Computed values

With transition-state theory on optB88-vdW//r2SCAN+rVV10, we obtain for the reaction Hf(NMe2)4 → HfC8H24N4(H)* (in which the surface's O-H bond parts, with what it took from the surface in brackets; Hf(NMe2)4 = tetrakis(dimethylamido)hafnium) at a full inhibitor layer of HCOOH (bound by HCOOH + OH* → CHO2* + H2O; 6.7 per nm²), less one molecule per cell, on amorphous HfO2 with 6.7 OH per nm² (1.19 nm² cell, gas at 10 Pa) (remark: not checked against measurements; an unconfirmed saddle; one patch of a glass that a learned potential made; with estimated vibrations) a base-10 logarithm of the unimolecular rate constant from the adsorbed state in s⁻¹ at 250 °C of 4.9.
Calculations on the reaction N-H* + Hf(MeCp)2Me(OMe) → N-Hf(MeCp)2Me* + MeOH (Hf(MeCp)2Me(OMe) = methoxo(methyl)bis(methylcyclopentadienyl)hafnium) on NH2-covered SiO2(101) in the α-cristobalite phase with an areal density of 4.9 NH2/nm² (1.63 nm² cell, gas at 10 Pa) with transition-state theory on HSE06-D3(BJ)//r2SCAN+rVV10 (remark: r2SCAN+rVV10 missed its lab check on sticking probabilities; the slab has a lower form; the surface is metastable, as it has a lower form) yield an Arrhenius activation energy at 250 °C, relative to the adsorbed state of 1.19 eV, a base-10 logarithm of the unimolecular rate constant from the adsorbed state in s⁻¹ at 250 °C of -1.5, a log10 of the rate constant of the reverse reaction in s⁻¹ at 250 °C of 12.8 and a log10 of the reactive sticking coefficient at 250 °C of -11.1.
Calculations on the reaction AlEt3 → C6H14Al* + H* (by C-H scission; AlEt3 = triethylaluminium) at a full inhibitor layer of butanethiol (bound by BuSH → C4H9S* + ½ H2; 6.1 per nm²) on bare W(110) slab (1.48 nm² cell) with rev-vdW-DF2//r2SCAN+rVV10 (remark: not checked against measurements; from a constrained structure, not a true saddle) yield a ΔE_TS (vs. separated reactants) of 3.47 eV, an E_a from the adsorbed state of 3.94 eV and an inhibitor-induced shift in transition-state energy (inhibited minus uninhibited surface, each at its best site) of 5.38 eV.
Calculations on the reaction HfCp(OMe)3 → Hf(C5H5)(OMe)2* + OMe* (HfCp(OMe)3 = (cyclopentadienyl)trimethoxohafnium) at a full inhibitor layer of acetic acid (bound by AcOH → C2H3O2* + ½ H2; 6.7 per nm²) on bare Cu(111) slab (1.48 nm² cell, gas at 10 Pa) with transition-state theory on r2SCAN+rVV10 (remark: not checked against measurements; an unconfirmed saddle; the inhibitors move aside, over an unknown barrier; with estimated vibrations) yield an Arrhenius activation energy at 250 °C, relative to the adsorbed state of 1.86 eV, a log10(A / s⁻¹) for the reaction from the adsorbed state at 250 °C of 10.5, a base-10 logarithm of the unimolecular rate constant from the adsorbed state in s⁻¹ at 250 °C of -7.4, a log10 of the rate constant of the reverse reaction in s⁻¹ at 250 °C of -2.0 and a log10 of the reactive sticking coefficient at 250 °C of -22.0.
Calculations on tris(tert-butoxy)(hydroxy)silane adsorbed on a full inhibitor layer of (dimethylamino)trimethylsilane (bound by SiMe3(NMe2) → SiC5H14N* + ½ H2; 1.9 per nm²), less one molecule per cell, on bare Ru(0001) slab (1.57 nm² cell, gas at 10 Pa) with transition-state theory on optB88-vdW//r2SCAN+rVV10 (remark: not checked against measurements; with estimated vibrations) yield a log10(equilibrium coverage) of the molecularly adsorbed species at 250 °C, as a fraction of sites and with reactions neglected of -2.8.
Calculations on MoCl5 adsorbed on TiN(111) slab with F adatoms filling all the positions that would continue the N sublattice (0.93 nm² cell) with r2SCAN+rVV10 yield a Δμ_z of the cell on adsorption, with z along the outward normal and positive meaning positive end outward of -0.89 e Å, an adsorption-induced work function change of 1.72 eV, a zero-point energy correction to the adsorption energy of 0.01 eV and a harmonic ΔS of adsorption at 250 °C and 1 bar of -173 J/(mol K).